{"compound": "La2Ni3Zn2", "space_group": "No. 12", "method": "r2SCAN", "quadrupole coupling size (Zn) [MHz]": 30.5, "highest NQR line (Zn) [MHz]": 8.54}
{"compound": "La2Rh3ZnSb4", "space_group": "No. 115", "method": "r2SCAN", "quadrupole coupling size (Zn) [MHz]": 6.70, "highest NQR line (Zn) [MHz]": 2.01}
{"compound": "Sr2Ag3InAl4", "space_group": "No. 115", "method": "r2SCAN", "quadrupole coupling size (In) [MHz]": 126, "highest NQR line (In) [MHz]": 21.1}
{"compound": "CaNiPdAl5", "space_group": "No. 44", "method": "r2SCAN", "quadrupole coupling size (Ni) [MHz]": 4.86, "highest NQR line (Ni) [MHz]": 2.43, "field gradient Vzz (Pd) [×10²¹ V/m²]": -1.31, "field gradient's asymmetry (Pd)": 0.91, "quadrupole coupling size (Pd) [MHz]": 20.9, "highest NQR line (Pd) [MHz]": 5.62}
{"compound": "BaCaAu3", "space_group": "Cmcm", "method": "r2SCAN", "quadrupole coupling size (Ca) [MHz]": 0.765, "highest NQR line (Ca) [MHz]": 0.163}
{"compound": "LaGdO2Cl2", "space_group": "No. 99", "method": "r2SCAN", "quadrupole coupling size (Gd) [MHz]": 444, "highest NQR line (Gd) [MHz]": 222, "field gradient Vzz (O) [×10²¹ V/m²]": -1.14, "field gradient's asymmetry (O)": 0.78, "quadrupole coupling size (O) [MHz]": 0.703, "highest NQR line (O) [MHz]": 0.193}
{"compound": "SrSbO2F", "space_group": "P21/m", "method": "r2SCAN", "quadrupole coupling size (Sb) [MHz]": 534, "highest NQR line (Sb) [MHz]": 154, "field gradient Vzz (F) [×10²¹ V/m²]": 0.78, "field gradient's asymmetry (F)": 0.65}
{"compound": "C13H15Cl2NO3Ru", "space_group": "No. 2", "method": "r2SCAN+rVV10", "quadrupole coupling size (Ru) [MHz]": 94.6, "highest NQR line (Ru) [MHz]": 27.5}
{"compound": "ZrPd2Zn2", "space_group": "No. 12", "method": "r2SCAN", "quadrupole coupling size (Pd) [MHz]": 68.8, "highest NQR line (Pd) [MHz]": 20.4, "field gradient Vzz (Zn) [×10²¹ V/m²]": -1.37, "field gradient's asymmetry (Zn)": 0.53, "quadrupole coupling size (Zn) [MHz]": 4.05, "highest NQR line (Zn) [MHz]": 1.16}
{"compound": "CuTiTeO6", "space_group": "No. 15", "method": "r2SCAN+U", "quadrupole coupling size (Ti) [MHz]": 40.3, "highest NQR line (Ti) [MHz]": 8.21, "field gradient Vzz (Te) [×10²¹ V/m²]": 5.62, "field gradient's asymmetry (Te)": 0.19}
{"compound": "Sr2MnGaO5", "space_group": "No. 69", "method": "r2SCAN+U", "quadrupole coupling size (Mn) [MHz]": 9.95, "highest NQR line (Mn) [MHz]": 2.79, "field gradient Vzz (Ga) [×10²¹ V/m²]": -9.84, "field gradient's asymmetry (Ga)": 0.62, "quadrupole coupling size (Ga) [MHz]": 40.7, "highest NQR line (Ga) [MHz]": 21.6}
{"compound": "NaInSe2", "space_group": "No. 166", "method": "r2SCAN", "quadrupole coupling size (In) [MHz]": 12.2, "highest NQR line (In) [MHz]": 2.04, "field gradient Vzz (Se) [×10²¹ V/m²]": -4.70, "field gradient's asymmetry (Se)": 0.00}